formula & case & theory & remark & E$_{vac}$ − E$_{CBM}$ [eV] \\
\hline
Hf3TiSSe7 & sheet, +1% biaxial strain in its plane & DFT (PBE) & - & 5.4 \\
GeSb$_{2}$Te$_{4}$ & free-standing 2D crystal, +0.75% in-plane biaxial strain & MS2 & doubtful & 4.8 \\
CdF2 & sheet & DFT (PBEsol) & - & 4.9 \\
CrPS$_{4}$ & free-standing 2D crystal, +0.5% in-plane biaxial strain & DFT (PBEsol) & - & 5.1 \\
ZrSSe & free-standing 2D crystal & DFT (PBEsol) & doubtful & 5.2 \\
CrAsS4 & sheet, +1.5% biaxial strain in its plane & DFT (PBE) & not the ground state & 5.4 \\
ZnPbCl6 & sheet & DFT-LDA & - & 6.4 \\
SnSSe & free-standing 2D crystal & MS2 & - & 5.0 \\
ScCl3 & sheet & r2SCAN meta-GGA & - & 4.2 \\
PbSn$_{3}$O$_{4}$ & free-standing 2D crystal & optB86b-vdW & doubtful & 2.9 \\
GeSb$_{2}$Se$_{2}$Te$_{2}$ & free-standing 2D crystal, +3.6% in-plane biaxial strain & DFT-LDA & doubtful & 6.1 \\
MoS$_{2}$ & free-standing 2D crystal, -0.8% in-plane uniaxial strain perpendicular to the shortest lattice vector & DFT (PBE) & - & 4.2 \\
ScSb$_{3}$Se$_{2}$Te$_{4}$ & free-standing 2D crystal, +2.4% in-plane uniaxial strain perpendicular to the shortest lattice vector & DFT (PBEsol) & doubtful & 4.2 \\
In3GaTe2Se2 & sheet & DFT (PBEsol) & doubtful & 4.4 \\
GeSe$_{2}$ & free-standing 2D crystal, +3.2% in-plane biaxial strain & r2SCAN meta-GGA & - & 5.9 \\
BiSbS$_{3}$ & free-standing 2D crystal, +0.75% in-plane uniaxial strain perpendicular to the shortest lattice vector & HSE06@PBE & doubtful & 5.0 \\
ordered W$_{0.5}$Mo$_{0.5}$O$_{3}$ & free-standing 2D crystal & DFT (PBEsol) & doubtful & 6.9 \\
GaTeCl & free-standing 2D crystal & r2SCAN meta-GGA & - & 4.2 \\
ordered W$_{0.5}$Mo$_{0.5}$Se$_{2}$ & free-standing 2D crystal & rev-vdW-DF2 & - & 3.9 \\
BN & sheet & PBE+D3 & - & 1.2 \\
Sn$_{2}$HfS$_{3}$Se$_{3}$ & free-standing 2D crystal & DFT (PBEsol) & doubtful & 5.8 \\
ordered SnS$_{0.5}$Se$_{0.5}$ & free-standing 2D crystal & HSE03 & - & 3.2 \\
InS & free-standing 2D crystal & HSE06@PBE & - & 4.1 \\
MoSSe & free-standing 2D crystal, +1.5% in-plane biaxial strain & HSE06@PBE & doubtful & 3.8 \\
ordered GaTe$_{0.5}$Se$_{0.5}$ & free-standing 2D crystal, uniaxial strain of +3% parallel to the shortest primitive vector & DFT (PBEsol) & doubtful & 4.6 \\
HfSSe & free-standing 2D crystal & DFT-LDA & - & 5.3 \\
MoTe$_{2}$ & free-standing 2D crystal, +4.5% in-plane uniaxial strain perpendicular to the shortest lattice vector & r2SCAN meta-GGA & - & 4.2 \\
ordered Sb$_{2}$Se$_{0.5}$Te$_{2.5}$ & free-standing 2D crystal & PBE0@PBE & - & 4.0 \\
Mo2SeS3 & sheet, -0.8% biaxial strain in its plane & DFT (PBEsol) & - & 4.1 \\
ReWNbS$_{6}$ & free-standing 2D crystal, +1% in-plane uniaxial strain perpendicular to the shortest lattice vector & HSE06@PBE & doubtful: the step to a band edge, which was taken from another method's bands, may not hold here & 4.1 \\
SnCaO$_{2}$ & free-standing 2D crystal & HSE06@PBE & - & 1.8 \\
Bi5SbSeTe8 & sheet & HSE06@PBE & - & 4.4 \\